## MnMoN2 (space group Pbcm, No. 57)
DFT-r2SCAN results
remark: without LO-TO splitting
top optical phonon: 679 cm⁻¹

## AsGaO3 (space group Cm, No. 8)
DFT-r2SCAN results
remark: without LO-TO splitting
top optical phonon: 773 cm⁻¹